{"formula": "MgSn2O4", "sg": "R3m", "xc": "LDA", "energy relative to the Imma phase [meV per atom]": 129.5}
{"formula": "hexagonal MoSnS2Se2", "sg": "#187", "case": "+3% biaxial (0001) strain at constant perpendicular cell length", "xc": "LDA", "strain energy Es [meV per atom]": 23.79, "average in-plane stress (tensile positive) [GPa]": 6.045}
{"formula": "trigonal Bi2Mg2Ca", "sg": "#164", "case": "[1-100] axis strained uniaxially by +1%", "xc": "PBEsol", "softest optical mode frequency at q = 0 (negative if unstable) [cm⁻¹]": 57.31}
{"formula": "trigonal AlGa2PAs2", "sg": "#156", "case": "[0001] axis strained uniaxially by +1.2%", "xc": "PW91", "average volume per atom [Å3/atom]": 22.9}
{"formula": "orthorhombic W2TeO9", "sg": "#65", "xc": "HSEsol", "calculated electronic band gap [eV]": 1.66}
{"formula": "monoclinic In2BPSb2", "sg": "#12", "xc": "PBE", "average distance from the B site to its 2 nearest neighbors [Å]": 1.759}
{"formula": "Ruddlesden–Popper TiLaKO4", "case": "under biaxial strain of +0.8% in the (001) plane", "xc": "LDA", "remark": "doubtful", "hole effective mass (harmonic mean over directions) [mₑ]": 5.494}
{"formula": "monoclinic Al5Ga", "sg": "#12", "xc": "SevenNet-0 (machine-learned potential)", "enthalpy of formation [eV per atom]": 0.01}
{"formula": "trigonal AlIn2As3", "sg": "#156", "case": "constrained to the In2AlSb3 lattice", "xc": "SevenNet-l3i5+D3(BJ) (machine-learned potential)", "VRH shear modulus G [GPa]": 21.38, "isotropic Young's modulus in the Voigt–Reuss–Hill (VRH) scheme [GPa]": 46.99, "second-order elastic constant C11 [GPa]": 50.51, "second-order elastic constant C12 [GPa]": 5.76, "second-order elastic constant C13 [GPa]": 3.05, "second-order elastic constant C33 [GPa]": 50.96}
{"formula": "rhombohedral CoBrI", "sg": "#160", "xc": "rev-vdW-DF2", "average volume per atom [Å3/atom]": 25.6}
{"formula": "monoclinic silicon dioxide (SiO2)", "sg": "#15", "case": "under biaxial strain of -2.25% in the (001) plane", "xc": "PBE", "remark": "doubtful", "lattice parameter c [Å]": 9.002}
{"formula": "trigonal HfGeSi2O8", "sg": "#156", "xc": "PBEsol", "hole effective mass (harmonic mean over directions) [mₑ]": 1.737}
{"formula": "antifluorite lithium telluride", "case": "+2.25% axial strain along [001] at fixed cross-section", "xc": "PBEsol+D3(BJ)", "softest optical mode frequency at q = 0 (negative if unstable) [cm⁻¹]": 284.3}
{"formula": "cubic LaAlO3", "sg": "Pm-3m", "case": "+1.6% biaxial strain in the (001) plane", "xc": "CHGNet 0.3.0 (machine-learned potential)", "softest optical mode frequency at q = 0 (negative if unstable) [cm⁻¹]": -25.62}
{"formula": "Ni3AgIn6", "sg": "P3m1", "case": "-1.2% biaxial strain in the (11-20) plane", "xc": "LAK", "calculated electronic band gap [eV]": 0.00}
{"formula": "rhombohedral ordered Ga0.75Al0.25P0.25As0.75", "sg": "#160", "case": "under biaxial strain of +2% in the (0001) plane", "xc": "PBE+D4", "electron band mass [mₑ]": 0.05}